Simulation summary

SiI4 (Pa-3) was studied in DFT (r2SCAN), where its binding energy per atom relative to free atoms equals 2.36 eV per atom. Experimentally, it has a cohesive energy of 2.18 eV per atom (heats of formation).
Within r²SCAN+rVV10, half-Heusler HfPdSn (F-43m) is found to have a binding energy per atom relative to free atoms of 5.65 eV per atom.